DFT results

rVV10 gives a 2D form of hafnium tantalum tin selenide (HfTaSnSe₆) (space group Cm) (layer number N = 1) an enthalpy of formation of -0.6 eV atom⁻¹. r²SCAN gives hafnium niobium tungsten carbide (Hf₄NbW₃C₆) (space group P1) an enthalpy of formation of -0.7 eV atom⁻¹. r2SCAN+rVV10 gives intermetallic BaZnIn₃ (space group I4mm) an enthalpy of formation of -0.5 eV atom⁻¹. LDA gives zirconium titanium molybdenum selenide (Zr₂TiMoSe₈) (space group C2/m) (remark: doubtful: it includes the strain energy of another functional's geometry) an enthalpy of formation of -1.0 eV atom⁻¹. r²SCAN predicts that SrNbO3 (space group Pnma) has an enthalpy of formation of -3.1 eV atom⁻¹. LDA gives cesium aluminum hydride (CsAlH₂) (space group Cmcm) (remark: doubtful: it includes the strain energy of another functional's geometry) an enthalpy of formation of -0.3 eV atom⁻¹. mBEEF gives zirconium silicide (Zr₈Si) (space group I4/mmm) (remark: doubtful: it includes the strain energy of another functional's geometry) an enthalpy of formation of -0.1 eV atom⁻¹. r²SCAN predicts that Pb4SnSSe4 (space group I4/m) has an enthalpy of formation of -0.6 eV atom⁻¹. LDA gives PtBiSb (space group P213) (remark: doubtful: it includes the strain energy of another functional's geometry) an enthalpy of formation of -0.3 eV atom⁻¹. SevenNet-l3i5 (machine-learned potential) predicts that vanadium gallium carbide (V₄GaC₃) (space group P6₃/mmc) has an enthalpy of formation of -0.6 eV atom⁻¹. PBEsol predicts that La₁₂Ag₂AuZn₆Al₃ (space group C2/m) has an enthalpy of formation of -0.3 eV atom⁻¹. rVV10 predicts that Mo₃Se₃STe₂ (space group Cm) has an enthalpy of formation of -0.5 eV atom⁻¹.